Calculated properties

CsNb30C15O6 (space group C2/m) | r2SCAN | density 7.01 g/cm³ | energy above competing phases 53 meV/atom | cohesive energy 7.20 eV/atom | states at Fermi level 0.38 per eV per atom